Si(100)-(2×1), with one F on each dimer atom, etch step (*Si)2(*SiF)Si• + CF4(g) → (*Si)2(*SiF)SiF + CF3(g) (the dangling bond taking F from CF4), 1.18 nm² cell by rev-vdW-DF2//r2SCAN+rVV10 (remark: not checked against measurements) -> adsorption energy of the reactant in the initial state, negative when bound -0.18 eV, energy change of reaction, separated reactants to products after desorption -0.15 eV, reaction energy before product desorption, relative to the separated reactants -0.34 eV, desorption energy of the volatile product 0.18 eV